{"formula": "NaAgGa2S2Te2", "sg": "C2", "xc": "DFT (r2SCAN)", "εs": 10}
{"formula": "beta-beryllium oxide", "case": "uniaxially strained by +4.5% along [100]", "lab value": "unstrained BeO (P63mc): static permittivity = 6.7 (at 10 GHz)", "xc": "DFT (PBEsol)", "εs": 7}
{"formula": "BaAl2S2Se2", "sg": "Cccm", "xc": "DFT (PBEsol)", "εs": 9}
{"formula": "half-Heusler NbRuSb", "sg": "F-43m", "xc": "DFT (PBEsol)", "εs": 37}